Calculated properties

Ag2HgSSnTe3 (#8)
functional: r2SCAN+rVV10
electrons' distance to the next band at their edge: 1.80 eV
holes' least distance to the next band, among the states near their edge: 0.00 eV
hole mass in the lightest direction: 0.22 mₑ
hole mass in the heaviest direction: 1.52 mₑ
distance from the holes' edge to the other spin's: 0.00 eV
holes' distance to the next band at their edge: 0.24 eV

GdSe2Tl (#166)
functional: HSE06
computed band gap: 1.88 eV

rhombohedral Al4C3 (#166), N_C defect
functional: a hydrogen-like model (on r2SCAN's band mass)
remark: a hydrogen-like estimate
defect's donor level by DD-RSH-CAM, below the conduction-band bottom: 0.02 eV
defect's deepest level by DD-RSH-CAM, from the nearer band edge: 0.02 eV

Th2Zn17-type Sm2Fe15Al2 (R-3m)
functional: r2SCAN
volume: 14.2 Å³ per atom

Hf7O16Zr (#1), (010) surface
functional: r2SCAN
surface energy: 1.44 J/m²

Ba2O8Si2V (#100)
functional: r2SCAN+U, with HSE06's ε∞
largest coupling of a longitudinal thickness vibration: 6.9 %
largest longitudinal piezoelectric voltage coefficient: 112.0 mV m/N
largest harvesting figure e31,f²/ε: 3.0 GPa
largest coupling of a shear thickness vibration: 13.2 %

As4CdMgSn2 (#82), (101) surface
functional: r2SCAN+rVV10
surface energy: 0.75 J/m²

BaAl4O7 (C2/c), (100) surface
functional: r2SCAN
surface energy: 1.27 J/m²

DyIn2LaO6 (#31)
functional: r2SCAN+rVV10
volume: 13.4 Å³ per atom

TlSe-type InTe2Tl, (110) surface
functional: r2SCAN+rVV10
remark: may be polar
surface energy: 0.59 J/m²

AsGeN3 (#4)
functional: r2SCAN
bulk modulus: 99 GPa

rutile MnF2 (P42/mnm), temperature: 300
functional: HSE06
remark: without scattering by spins
lattice thermal conductivity in its best direction at 300 K by the Boltzmann equation in HSE06: 9.50 W/(m K)
mean lattice thermal conductivity with one isotope of each element at 300 K by the Boltzmann equation in HSE06: 7.50 W/(m K)
lattice thermal conductivity along a at 300 K by the Boltzmann equation in HSE06: 6.49 W/(m K)
lattice thermal conductivity along b at 300 K by the Boltzmann equation in HSE06: 6.49 W/(m K)
lattice thermal conductivity along c at 300 K by the Boltzmann equation in HSE06: 9.50 W/(m K)
lab value: thermal conductivity 7.7 W/(m K) (single crystal, along a, 300 K)

NaReO4 (I41/a)
functional: HSE06
energy of formation: -1.79 eV per atom
lab value: formation enthalpy -1042 kJ/mol, or -1.8 eV/atom (298.15 K)

BaSn3 (#194)
functional: PBEsol
logarithmic mean energy of the phonons that couple: 8.0 meV
London penetration depth without defects: 49 nm
coherence length without defects: 481 nm
spread of the superconducting gap over the Fermi surface: 37 %
product of λ and the phonons' mean square energy: 56 meV²

BaMn2P2 (#139)
functional: r2SCAN
shear modulus: 36 GPa
Young's modulus: 89 GPa

rocksalt SeY
functional: r2SCAN
shear modulus: 36 GPa
Young's modulus: 95 GPa

F6SrZr (#67)
functional: r2SCAN
density: 4.41 g/cm³
energy above competing phases: -9 meV/atom
cohesive energy: 5.76 eV/atom

AgCd2InSe4 (#121)
functional: HSE06
birefringence at 248 nm on HSE06's bands: 0.166
refractive index at 248 nm on HSE06's bands: 2.68

Ti2VPd (P4/mmm), (110) surface
functional: r2SCAN
work function: 4.06 eV

InLi (#227)
functional: r2SCAN
density: 5.07 g/cm³
energy above competing phases: 12 meV/atom
cohesive energy: 2.35 eV/atom
states at Fermi level: 0.16 per eV per atom
lab value: density 5.158 g/cm³ (single crystal, 293 K)

Al3Ru (#136)
functional: r2SCAN
bulk modulus: 123 GPa

Nb4NiGe (P4/mcc)
functional: r2SCAN
density: 8.52 g/cm³
energy above competing phases: 38 meV/atom
cohesive energy: 6.01 eV/atom
states at Fermi level: 0.89 per eV per atom

AgHfRbTe3 (#11)
functional: Boltzmann equation in r2SCAN
share of the lattice thermal conductivity that is tunnelling between modes at 300 K by the Boltzmann equation in r2SCAN: 11.48 %
ratio of the best direction's lattice thermal conductivity to the worst's at 300 K by the Boltzmann equation in r2SCAN: 3.82
lattice thermal conductivity in its worst direction at 300 K by the Boltzmann equation in r2SCAN: 0.38 W/(m K)
mean width of the phonons, as a share of their frequency, at 300 K by the Boltzmann equation in r2SCAN: 4.82 %
mean lattice thermal conductivity at 300 K by the Boltzmann equation in r2SCAN: 0.93 W/(m K)
mean lattice thermal conductivity in r2SCAN at 300 K in grains of 50 nm: 0.6 W/(m K)

ClSSr (#12)
functional: r2SCAN+U
volume: 27.0 Å³ per atom